At the PBEsol (partly with r2SCAN force constants) + T-matrix level, B in an interstitial position (Bᵢ) in 4H-SiC (4H phase, in the +1 charge state) (remark: not checked against measurements; the defect's scattering is probably a little low; a charged defect's resonance can depend on the cell's size; from a small supercell, whose images affect the defect strongly) shows a lowest resonant phonon-scattering frequency, sharp or broad, from the scattering phase shifts of 7.0 THz.
According to r2SCAN + T-matrix, Co in an interstitial position (Coᵢ) in AlN (q = +1, 2 unpaired spins) (remark: not checked against measurements; the defect's scattering is probably a little low; a charged defect's resonance can depend on the cell's size; leaves out scattering by the defect's spin or reorientation) has a lowest resonant phonon-scattering frequency, sharp or broad, from the scattering phase shifts of 4.4 THz.
According to r2SCAN + T-matrix, a Ni dopant on a B site (Ni_B) in zinc-blende BAs (net charge +1 e) (remark: not checked against measurements; rough, as its electronic state depends on the k-points) has a lowest resonant phonon-scattering frequency, sharp or broad, from the scattering phase shifts of 2.6 THz.
According to PBEsol (partly with r2SCAN force constants) + T-matrix, a substitutional W impurity (W_C) in C (space group Fd3̄m) (neutral charge state, spin magnetic moment 2 μ_B) (remark: not checked against measurements; leaves out scattering by the defect's spin or reorientation; from a small supercell, whose images affect the defect strongly) has a lowest resonant phonon-scattering frequency, sharp or broad, from the scattering phase shifts of 4.1 THz.
According to HSE06 (partly with r2SCAN force constants) + T-matrix, Mo on Ga's site in wurtzite GaN (space group P63mc) (charge +3) (remark: not checked against measurements; the defect's scattering is probably a little low; a charged defect's resonance can depend on the cell's size; from a small supercell, whose images affect the defect strongly) has a lowest resonant phonon-scattering frequency, sharp or broad, from the scattering phase shifts of 6.8 THz.
At the r2SCAN + T-matrix level, a C dopant on a Be site (C_Be) in bromellite (BeO) (relaxed off-site C, interstitial–vacancy-like configuration, defect charge -2) (remark: not checked against measurements; the defect's scattering is probably a little low; a charged defect's resonance can depend on the cell's size) shows a lowest resonant phonon-scattering frequency, sharp or broad, from the scattering phase shifts of 5.4 THz.
According to r2SCAN + T-matrix, a Sb dopant on an In site (Sb_In) in c-In₂O₃ (In site with S₆ symmetry, charge state +2) (remark: not checked against measurements; the defect's scattering is probably a little low; a charged defect's resonance can depend on the cell's size) has a lowest resonant phonon-scattering frequency, sharp or broad, from the scattering phase shifts of 3.7 THz.
According to PBEsol (partly with r2SCAN force constants) + T-matrix, Mn in an interstitial position (Mnᵢ) in alpha-Al₂O₃ (space group R3̄c) (q = +3, 2 unpaired spins) (remark: not checked against measurements; the defect's scattering is probably a little low; a charged defect's resonance can depend on the cell's size; leaves out scattering by the defect's spin or reorientation) has a lowest resonant phonon-scattering frequency, sharp or broad, from the scattering phase shifts of 6.3 THz.
At the r2SCAN + T-matrix level, a substitutional Ir impurity (Ir_Ge) in Ge (neutral charge state with 1 unpaired electron) (remark: not checked against measurements; leaves out scattering by the defect's spin or reorientation) shows a lowest resonant phonon-scattering frequency, sharp or broad, from the scattering phase shifts of 1.6 THz.
At the HSE06 (partly with r2SCAN force constants) + T-matrix level, a Li dopant on a Sn site (Li_Sn) in rutile SnO₂ (net charge -3 e) (remark: not checked against measurements; the defect's scattering is probably a little low; a charged defect's resonance can depend on the cell's size) shows a lowest resonant phonon-scattering frequency, sharp or broad, from the scattering phase shifts of 3.1 THz.
According to HSE06 (partly with r2SCAN force constants) + T-matrix, a Sn dopant on a Ge site (Sn_Ge) in rutile GeO₂ (charge state q = 0) (remark: not checked against measurements) has a lowest resonant phonon-scattering frequency, sharp or broad, from the scattering phase shifts of 4.4 THz.
According to PBEsol (partly with r2SCAN force constants) + T-matrix, a Hf dopant on a Ga site (Hf_Ga) in GaAs (net charge +1 e) (remark: not checked against measurements; the defect's scattering is probably a little low; a charged defect's resonance can depend on the cell's size; from a small supercell, whose images affect the defect strongly) has a lowest resonant phonon-scattering frequency, sharp or broad, from the scattering phase shifts of 1.6 THz.
According to PBEsol (partly with r2SCAN force constants) + T-matrix, a Sb dopant on a B site (Sb_B) in BN (space group F4̄3m) (charge state q = 0) (remark: not checked against measurements; from a small supercell, whose images affect the defect strongly) has a lowest resonant phonon-scattering frequency, sharp or broad, from the scattering phase shifts of 5.4 THz.
At the HSE06 (partly with r2SCAN force constants) + T-matrix level, Fe in an interstitial position (Feᵢ) in Si (neutral charge state, spin magnetic moment 2 μ_B) (remark: not checked against measurements; leaves out scattering by the defect's spin or reorientation; from a small supercell, whose images affect the defect strongly) shows a lowest resonant phonon-scattering frequency, sharp or broad, from the scattering phase shifts of 5.5 THz.
According to PBEsol (partly with r2SCAN force constants) + T-matrix, an As dopant on an O site (As_O) in monoclinic Ga₂O₃ (As relaxed away from the threefold O site next to two tetrahedrally coordinated Ga atoms, charge state -1) (remark: not checked against measurements; the defect's scattering is probably a little low; a charged defect's resonance can depend on the cell's size) has a lowest resonant phonon-scattering frequency, sharp or broad, from the scattering phase shifts of 2.4 THz.
According to r2SCAN + T-matrix, a Sb dopant on a Zn site (Sb_Zn) in ZnO (charge state +2, 1 unpaired electron) (remark: not checked against measurements; the defect's scattering is probably a little low; a charged defect's resonance can depend on the cell's size; leaves out scattering by the defect's spin or reorientation) has a lowest resonant phonon-scattering frequency, sharp or broad, from the scattering phase shifts of 1.2 THz.
At the PBEsol (partly with r2SCAN force constants) + T-matrix level, an Ag dopant on a Ga site (Ag_Ga) in GaInZnO₄ (space group R3m) (ordered structure, neutral charge state) (remark: not checked against measurements; the real, disordered material conducts heat much less well) shows a lowest resonant phonon-scattering frequency, sharp or broad, from the scattering phase shifts of 2.3 THz.
According to r2SCAN + T-matrix, Be on Mg's site in MgO (space group Fm-3m) (neutral, Be relaxed off the site) (remark: not checked against measurements) has a lowest resonant phonon-scattering frequency, sharp or broad, from the scattering phase shifts of 7.2 THz.
According to r2SCAN + T-matrix, a Cl dopant on a P site (Cl_P) in GaP (net charge +2 e) (remark: not checked against measurements; the defect's scattering is probably a little low; a charged defect's resonance can depend on the cell's size) has a lowest resonant phonon-scattering frequency, sharp or broad, from the scattering phase shifts of 2.4 THz.
At the HSE06 (partly with r2SCAN force constants) + T-matrix level, a vanadium dopant on a Hf site in monoclinic HfO₂ (net charge +1 e) (remark: not checked against measurements; the defect's scattering is probably a little low; a charged defect's resonance can depend on the cell's size; the host's anharmonic force constants fit less well than usual) shows a lowest resonant phonon-scattering frequency, sharp or broad, from the scattering phase shifts of 4.6 THz.
At the HSE06 (partly with r2SCAN force constants) + T-matrix level, a B dopant on an As site (B_As) in InAs (net charge -2 e) (remark: not checked against measurements; the defect's scattering is probably a little low; a charged defect's resonance can depend on the cell's size) shows a lowest resonant phonon-scattering frequency, sharp or broad, from the scattering phase shifts of 2.5 THz.
According to PBEsol (partly with r2SCAN force constants) + T-matrix, an As dopant on an In site (As_In) in InP (net charge +2 e) (remark: not checked against measurements; the defect's scattering is probably a little low; a charged defect's resonance can depend on the cell's size) has a lowest resonant phonon-scattering frequency, sharp or broad, from the scattering phase shifts of 2.8 THz.